Zr3InN [No. 167] | r²SCAN | mean Bader charge (Zr): 1.18 e | mean Bader charge (In): -1.50 e | mean Bader charge (N): -2.04 e
Rb2RuTe3O12 [R-3m] | r²SCAN | quadrupole coupling size (Ru): 170 MHz | highest NQR line (Ru): 51.1 MHz | field gradient Vzz (Te): -17.1 ×10²¹ V/m² | field gradient's asymmetry (Te): 0.17